Computed values

Q: What does r2SCAN give for Zr<sub>3</sub>TiN<sub>4</sub> (No. 166)?
A: The Δ<sub>SC</sub> is 2.1 meV, the relative variation of the superconducting energy gap Δ is 34 %, the London penetration depth λ<sub>L</sub> is 38 nm, the SC coherence length (ξ) is 43 nm, the Sommerfeld constant γ including the electron-phonon factor (1 + λ) is 12 mJ/(K² mol of formula units) and the N(E<sub>F</sub>) for both spins is 0.35 per eV per atom.

Q: What does r2SCAN give for perovskite CaNbO<sub>3</sub>?
A: The Δ<sub>SC</sub> is 0.024 meV, the London penetration depth λ<sub>L</sub> is 56 nm, the SC coherence length (ξ) is 3200 nm, the Sommerfeld constant γ including the electron-phonon factor (1 + λ) is 5.1 mJ/(K² mol of formula units), the N(E<sub>F</sub>) for both spins is 0.32 per eV per atom and the intraband plasma frequency Ω<sub>p</sub> is 4.1 eV.

Q: What does PBEsol + SOC give for Ta<sub>2</sub>V<sub>3</sub>Si (No. 194)?
A: The Δ<sub>SC</sub> is 1.2 meV, the relative variation of the superconducting energy gap Δ is 39 %, the London penetration depth λ<sub>L</sub> is 77 nm, the SC coherence length (ξ) is 27 nm, the Sommerfeld constant γ including the electron-phonon factor (1 + λ) is 22 mJ/(K² mol of formula units) and the N(E<sub>F</sub>) for both spins is 0.88 per eV per atom.

Q: What does r2SCAN give for Sc3Ge2 (P4/mbm)?
A: The Δ<sub>SC</sub> is 0.21 meV, the relative variation of the superconducting energy gap Δ is 130 %, the London penetration depth λ<sub>L</sub> is 79 nm, the SC coherence length (ξ) is 190 nm, the Sommerfeld constant γ including the electron-phonon factor (1 + λ) is 15 mJ/(K² mol of formula units) and the N(E<sub>F</sub>) for both spins is 0.87 per eV per atom.